First-principles data

Compound, Case, Theory, Remark, Result
H2C2O4-mediated scission of the Zr–O bond of the ZrO2 cluster model Zr(OH)3-OZr(OH)3 in water, "3 additional explicit waters, etchant concentration 1 mol/L, via initial coordination of the entering group to the metal", LC-ωPBE-D3(BJ)/SMD//B3LYP-D4, "this method missed its lab check; in ωB97M-V/SMD it lies below a neighboring minimum, so is no barrier from that side; includes the metal's uptake of water; the metal may hold too few waters; forms with a further bridge, which can be much lower, were left out", "ΔG‡(TS1) vs. separated reactants (Zr–O formation, 25 °C) -92.8 kJ/mol"
H-terminated 4H-SiC(000-1) (one H per top C atom) after adsorption of 6.1 H per nm², 0.98 nm² surface cell, r2SCAN+rVV10, "a rebuilt layer, which a real surface needn't reach; from a provisional projection; on the hexagonally stacked one of this polytype's two terraces", "mean H-Si ICOHP for added H bonded to 1 Si -6.11 eV; avg. H-Si bond order from ICOBI, added H on 1 Si 0.95"
non-crystalline In-Ga oxide of metal composition In:Ga = 1:2, "Ga atom (bonded to 4 O; 3.75 Å from the defect) at interstitial H (charge +1; as a hydroxyl; nearest metals Ga at 2.5 Å, In at 2.6 Å, Ga at 2.7 Å, Ga at 2.8 Å and In at 3.2 Å)", r2SCAN, such values missed their lab check; a learned potential made the glass, ⁷¹Ga QCC (C_Q) 12.4 MHz; electric-field-gradient (EFG) asymmetry η 0.73
non-crystalline In-Zn oxide of metal composition In:Zn = 1:3, "O atom (bonded to 1 In and 3 Zn; 3.00 Å from the defect) at an O vacancy holding one H (charge -1; as H on metal; the missing O was bonded to 2 In and 2 Zn; nearest metals Zn at 1.9 Å, In at 1.9 Å, Zn at 2.1 Å, In at 2.4 Å and Zn at 2.7 Å)", LAK on r2SCAN geometries, "such values missed their lab check; a learned potential made the glass; it may ionize in a larger cell; metals trap two of the electrons, and in HSE06 such forms are almost never as stable as charge +1", C_Q(¹⁷O) 2.48 MHz